formula	space group	system	method	remark	maximum host-atom displacement Δr_max [Å]
Ru3IrO8	C2/m	neutral B interstitial, 24-atom cell	DFT-PBE	-	0.355
Li2TaNbO6 (lithium tantalum niobium oxide)	#146	neutral oxygen interstitial, 40-atom supercell	DFT-PBEsol	-	0.721
NaCl-type TlBr	-	neutral hydrogen in an interstitial position, 32-atom supercell	DFT-PBE	-	0.082
HfGeSi4N8	#6	neutral nitrogen vacancy (site 8 of 8), 42-atom supercell	DFT-PBEsol	-	0.181
Mg3MnTe4 (magnesium manganese telluride)	#115	neutral hydrogen in an interstitial position, 32-atom supercell	DFT (LDA)	-	0.278
Si4Ge3C	P-43m	neutral C-on-Si antisite, 32-atom cell	DFT-PBE	-	0.361
δ-TiH2	Fm-3m	neutral N interstitial, 48-atom cell	DFT-PBEsol	-	0.143
Y2TeO6	#148	neutral hydrogen in an interstitial position, 36-atom supercell	DFT-PBEsol	-	0.582
Ge11Si3	#1	neutral germanium interstitial, 42-atom supercell	DFT-PBEsol	-	0.213
Li2CuSb (lithium copper antimonide)	#216	neutral oxygen in an interstitial position, 32-atom supercell	DFT-PBEsol	-	0.483
Si	Ia-3	neutral N interstitial, 32-atom cell	DFT (r2SCAN)	-	0.770
Sn2SiGe3	#156	neutral oxygen in an interstitial position, 24-atom supercell	DFT-PBEsol	-	0.535
BaThBr6	Pmma	neutral Cu interstitial, 32-atom cell	rVV10	-	0.257
Mg5Zn2O7 (magnesium zinc oxide)	#2	neutral hydrogen in an interstitial position, 28-atom supercell	DFT-PBE	-	0.240
HfSSe	P3m1	neutral S interstitial, 27-atom cell	r2SCAN+D3(BJ)	-	1.058
Ge3Si3N8	P-6	neutral Li interstitial, 28-atom cell	DFT-PBE	-	0.247
CdSiP2	P3m1	neutral Cu interstitial, 36-atom cell	DFT (LDA)	-	0.405
SiGe5N8	#6	neutral hydrogen in an interstitial position, 28-atom supercell	DFT (LDA)	-	0.373
2H-WTe2	-	neutral lithium in an interstitial position, 24-atom supercell	rev-vdW-DF2	-	0.157
Hf2S (hafnium sulfide)	#194	neutral carbon in an interstitial position, 24-atom supercell	DFT-PBEsol	-	0.102
NbW2MoS8 (niobium tungsten molybdenum sulfide)	#187	neutral tungsten interstitial, 36-atom supercell	r2SCAN+rVV10	doubtful: the cells may differ in a second way, such as a distortion that only some of them made, so their differences needn't come from the stated change	1.429
Nb2InC MAX phase	P63/mmc	neutral In interstitial, 32-atom cell	DFT-PBE	-	0.920
Ti5Se4 (titanium selenide)	#87	neutral titanium interstitial, 27-atom supercell	DFT (r2SCAN)	-	0.159
TiSnS3Se	P3m1	neutral O interstitial, 24-atom cell	PBE+D3(BJ)	-	0.791
SnGeSe2	Pmc21	neutral Ge interstitial, 32-atom cell	rev-vdW-DF2	-	1.192
rhodochrosite (MnCO3)	-	neutral oxygen interstitial, 40-atom supercell	DFT (r2SCAN)	-	0.737
fluorite-type LuH2	Fm-3m	neutral C interstitial, 24-atom cell	DFT (r2SCAN)	-	0.161
wurtzite ZnTe	P63mc	neutral H interstitial, 36-atom cell	DFT-PBEsol	-	0.881
GeSi5N8	Pm	neutral N interstitial, 42-atom cell	DFT-PBE	-	0.531
3C-GaP	-	neutral phosphorus interstitial, 32-atom supercell	DFT-PBEsol	-	0.739
CaGa2P2 (calcium gallium phosphide)	#194	neutral hydrogen in an interstitial position, 30-atom supercell	DFT-PBE	-	0.255
LaB6 (lanthanum boride)	#221	neutral boron interstitial, 28-atom supercell	DFT (r2SCAN)	-	0.764